Relaxed structures from a DFT study of interstitial F next to interstitial F in Ge (Fd-3m); at the measured lattice

They can include metastable forms, forms that only their symmetry keeps from distorting, and reference structures, such as a clean host or a free molecule. Many lattices were held, and may come from another functional. Learned potentials proposed many of the starting structures, and made any amorphous part.

A supercell with the defect (2 F and 64 Ge atoms), relaxed in r2SCAN:
66
Lattice="-11.3141 0.0001 0 -0.0001 11.3155 0 0 0 -11.3156" pbc="T T T"
Ge -10.615 0.699 -10.59
Ge -4.947 0.714 -10.635
Ge -7.766 3.548 -10.598
Ge -2.1 3.495 -10.59
Ge -10.6 6.368 -10.635
Ge -4.956 6.359 -10.604
Ge -7.82 9.215 -10.59
Ge -2.126 9.19 -10.64
Ge -6.344 2.124 -9.207
Ge -3.54 4.917 -9.214
Ge -9.19 4.971 -9.207
Ge -0.728 7.742 -9.239
Ge -6.398 7.775 -9.214
Ge -3.573 10.588 -9.239
Ge -0.694 2.093 -9.143
Ge -9.221 10.621 -9.143
Ge -7.76 0.741 -7.773
Ge -2.204 0.681 -7.802
Ge -4.946 3.528 -7.769
Ge -10.573 3.555 -7.772
Ge -2.14 6.333 -7.808
Ge -7.786 6.369 -7.769
Ge -10.634 9.111 -7.802
Ge -4.982 9.176 -7.808
F -10.849 0.459 -6.604
Ge -1.021 10.295 -6.507
Ge -8.987 2.327 -6.374
Ge -6.334 4.981 -6.379
Ge -0.695 4.961 -6.383
Ge -3.648 7.667 -6.419
Ge -6.354 10.62 -6.383
Ge -3.547 2.11 -6.344
Ge -9.204 7.767 -6.344
Ge -2.11 3.548 -4.972
Ge -7.767 9.206 -4.972
Ge -4.96 0.695 -4.932
Ge -7.666 3.649 -4.896
Ge -4.98 6.335 -4.937
Ge -10.619 6.355 -4.932
Ge -2.327 8.988 -4.942
Ge -10.294 1.021 -4.809
F -0.466 10.856 -4.712
Ge -6.332 2.14 -3.508
Ge -0.68 2.205 -3.513
Ge -3.528 4.947 -3.546
Ge -9.175 4.982 -3.507
Ge -6.368 7.787 -3.546
Ge -0.741 7.761 -3.543
Ge -9.11 10.635 -3.513
Ge -3.554 10.574 -3.543
Ge -2.093 0.695 -2.173
Ge -10.62 9.223 -2.173
Ge -7.741 0.728 -2.077
Ge -4.916 3.54 -2.101
Ge -10.586 3.573 -2.077
Ge -2.124 6.345 -2.109
Ge -7.774 6.399 -2.101
Ge -4.97 9.192 -2.109
Ge -9.188 2.126 -0.675
Ge -3.494 2.1 -0.726
Ge -0.714 4.948 -0.68
Ge -6.358 4.957 -0.712
Ge -9.214 7.821 -0.726
Ge -3.548 7.767 -0.717
Ge -6.367 10.602 -0.68
Ge -0.699 10.617 -0.725

A supercell with the defect (2 F and 64 Ge atoms), relaxed in HSE06:
66
Lattice="-11.3141 0.0001 0 -0.0001 11.3155 0 0 0 -11.3156" pbc="T T T"
Ge -10.614 0.7 -10.593
Ge -4.949 0.714 -10.632
Ge -7.771 3.543 -10.599
Ge -2.103 3.498 -10.591
Ge -10.6 6.365 -10.633
Ge -4.954 6.361 -10.606
Ge -7.816 9.212 -10.591
Ge -2.124 9.191 -10.633
Ge -6.349 2.122 -9.204
Ge -3.538 4.922 -9.214
Ge -9.192 4.966 -9.204
Ge -0.725 7.743 -9.236
Ge -6.393 7.777 -9.214
Ge -3.572 10.591 -9.236
Ge -0.695 2.096 -9.148
Ge -9.218 10.621 -9.148
Ge -7.763 0.737 -7.77
Ge -2.201 0.685 -7.802
Ge -4.949 3.531 -7.774
Ge -10.577 3.552 -7.77
Ge -2.137 6.334 -7.804
Ge -7.784 6.366 -7.774
Ge -10.629 9.114 -7.803
Ge -4.981 9.178 -7.804
F -10.849 0.462 -6.596
Ge -1.019 10.296 -6.509
Ge -8.989 2.325 -6.373
Ge -6.334 4.98 -6.378
Ge -0.698 4.958 -6.378
Ge -3.647 7.668 -6.419
Ge -6.356 10.618 -6.378
Ge -3.547 2.116 -6.349
Ge -9.198 7.768 -6.35
Ge -2.116 3.548 -4.966
Ge -7.767 9.199 -4.966
Ge -4.958 0.698 -4.937
Ge -7.667 3.647 -4.896
Ge -4.98 6.335 -4.937
Ge -10.616 6.357 -4.937
Ge -2.325 8.99 -4.943
Ge -10.295 1.019 -4.807
F -0.465 10.853 -4.72
Ge -6.333 2.137 -3.512
Ge -0.685 2.202 -3.513
Ge -3.531 4.95 -3.542
Ge -9.177 4.982 -3.512
Ge -6.365 7.785 -3.542
Ge -0.737 7.764 -3.546
Ge -9.113 10.63 -3.513
Ge -3.551 10.578 -3.546
Ge -2.096 0.695 -2.168
Ge -10.619 9.219 -2.168
Ge -7.742 0.725 -2.08
Ge -4.921 3.539 -2.102
Ge -10.59 3.573 -2.08
Ge -2.122 6.35 -2.111
Ge -7.776 6.394 -2.102
Ge -4.965 9.194 -2.111
Ge -9.19 2.125 -0.683
Ge -3.498 2.103 -0.724
Ge -6.36 4.955 -0.71
Ge -0.714 4.95 -0.683
Ge -9.211 7.817 -0.724
Ge -3.543 7.772 -0.717
Ge -6.365 10.601 -0.683
Ge -0.7 10.615 -0.722

A supercell with the defect (2 F and 64 Ge atoms), relaxed in PBEsol:
66
Lattice="-11.3141 0.0001 0 -0.0001 11.3155 0 0 0 -11.3156" pbc="T T T"
Ge -10.616 0.699 -10.59
Ge -4.95 0.717 -10.636
Ge -7.771 3.543 -10.599
Ge -2.104 3.496 -10.589
Ge -10.597 6.365 -10.636
Ge -4.954 6.361 -10.606
Ge -7.819 9.212 -10.589
Ge -2.122 9.193 -10.637
Ge -6.348 2.123 -9.205
Ge -3.539 4.922 -9.214
Ge -9.191 4.967 -9.205
Ge -0.722 7.745 -9.24
Ge -6.393 7.776 -9.214
Ge -3.57 10.593 -9.24
Ge -0.696 2.095 -9.144
Ge -9.22 10.619 -9.144
Ge -7.761 0.736 -7.772
Ge -2.203 0.686 -7.798
Ge -4.95 3.532 -7.773
Ge -10.578 3.553 -7.772
Ge -2.134 6.336 -7.808
Ge -7.783 6.365 -7.773
Ge -10.629 9.113 -7.798
Ge -4.979 9.181 -7.808
F -10.852 0.462 -6.622
Ge -1.025 10.291 -6.506
Ge -8.984 2.33 -6.383
Ge -6.335 4.979 -6.378
Ge -0.697 4.96 -6.38
Ge -3.647 7.668 -6.424
Ge -6.355 10.618 -6.38
Ge -3.55 2.117 -6.347
Ge -9.197 7.765 -6.347
Ge -2.117 3.55 -4.969
Ge -7.764 9.198 -4.969
Ge -4.959 0.697 -4.936
Ge -7.667 3.647 -4.892
Ge -4.979 6.336 -4.938
Ge -10.617 6.355 -4.936
Ge -2.33 8.986 -4.933
Ge -10.289 1.025 -4.81
F -0.462 10.853 -4.694
Ge -6.335 2.135 -3.508
Ge -0.685 2.203 -3.518
Ge -9.18 4.98 -3.508
Ge -3.531 4.951 -3.543
Ge -6.364 7.784 -3.543
Ge -0.736 7.762 -3.543
Ge -9.111 10.63 -3.518
Ge -3.553 10.579 -3.543
Ge -2.094 0.696 -2.172
Ge -10.618 9.221 -2.172
Ge -7.744 0.722 -2.076
Ge -4.921 3.539 -2.102
Ge -10.592 3.57 -2.076
Ge -2.123 6.349 -2.11
Ge -7.775 6.394 -2.102
Ge -4.966 9.192 -2.11
Ge -9.192 2.123 -0.679
Ge -3.495 2.104 -0.726
Ge -6.36 4.955 -0.71
Ge -0.717 4.95 -0.68
Ge -9.21 7.82 -0.727
Ge -3.543 7.772 -0.716
Ge -6.365 10.599 -0.68
Ge -0.699 10.617 -0.725

A supercell with the defect (2 F and 64 Ge atoms), relaxed in RPBE:
66
Lattice="-11.3141 0.0001 0 -0.0001 11.3155 0 0 0 -11.3156" pbc="T T T"
Ge -10.616 0.698 -10.589
Ge -4.947 0.719 -10.64
Ge -7.77 3.545 -10.6
Ge -2.102 3.491 -10.586
Ge -10.595 6.368 -10.641
Ge -4.955 6.36 -10.605
Ge -7.824 9.213 -10.586
Ge -2.122 9.193 -10.639
Ge -6.345 2.123 -9.208
Ge -3.539 4.918 -9.215
Ge -9.191 4.97 -9.208
Ge -0.721 7.744 -9.245
Ge -6.397 7.776 -9.215
Ge -3.571 10.594 -9.245
Ge -0.696 2.092 -9.14
Ge -9.223 10.619 -9.14
Ge -7.758 0.737 -7.775
Ge -2.205 0.683 -7.797
Ge -4.949 3.529 -7.772
Ge -10.577 3.556 -7.775
Ge -2.132 6.334 -7.814
Ge -7.785 6.366 -7.772
Ge -10.631 9.11 -7.797
Ge -4.981 9.184 -7.814
F -10.844 0.47 -6.638
Ge -1.044 10.271 -6.506
Ge -8.968 2.347 -6.389
Ge -6.334 4.98 -6.38
Ge -0.697 4.961 -6.381
Ge -3.655 7.66 -6.436
Ge -6.354 10.619 -6.381
Ge -3.55 2.115 -6.345
Ge -9.199 7.765 -6.345
Ge -2.115 3.55 -4.971
Ge -7.765 9.2 -4.971
Ge -4.96 0.697 -4.934
Ge -7.659 3.655 -4.88
Ge -4.98 6.335 -4.936
Ge -10.617 6.355 -4.934
Ge -2.346 8.969 -4.927
Ge -10.27 1.044 -4.809
F -0.47 10.846 -4.677
Ge -6.333 2.132 -3.502
Ge -0.683 2.206 -3.518
Ge -3.529 4.95 -3.544
Ge -9.183 4.981 -3.502
Ge -6.365 7.786 -3.544
Ge -0.737 7.759 -3.54
Ge -9.109 10.633 -3.519
Ge -3.556 10.578 -3.54
Ge -2.092 0.697 -2.176
Ge -10.618 9.224 -2.176
Ge -7.743 0.721 -2.071
Ge -4.917 3.54 -2.101
Ge -10.593 3.571 -2.071
Ge -2.123 6.346 -2.107
Ge -7.775 6.397 -2.101
Ge -4.969 9.193 -2.107
Ge -9.192 2.122 -0.676
Ge -3.49 2.103 -0.729
Ge -0.719 4.948 -0.675
Ge -6.359 4.955 -0.711
Ge -9.212 7.825 -0.729
Ge -3.544 7.771 -0.716
Ge -6.367 10.596 -0.675
Ge -0.698 10.617 -0.726
